First-principles data

Compound	System	Functional	7th highest normal-mode frequency of the guest in the harmonic, frozen-sheet approximation [cm-1]	8th highest normal-mode frequency of the guest in the harmonic, frozen-sheet approximation [cm-1]	Imaginary wavenumber along the reaction path (frozen sheet) [cm-1]
one H2O molecule on free-standing graphene with a four-atom hole (one C and its three neighbours)	TS geometry for crossing the membrane	r2SCAN+rVV10	401	213	250